formula	system	theory	remark	excess stress per face along the cell's 5.27 Å edge (positive if tensile) [N/m]	excess stress per face perpendicular to the cell's 5.27 Å edge (positive if tensile) [N/m]	magnitude of the shear excess stress per face along the cell's 5.27 Å edge [N/m]
free-standing (011) slab of polar orthorhombic (Pca21) ZrO₂ with 12 cation layers	polar axis c, bare	r²SCAN+rVV10	not checked against measurements; includes the effect of the field from its faces' net charge; it may have no barrier to the lower form; only metastable	-1.83	1.82	0.49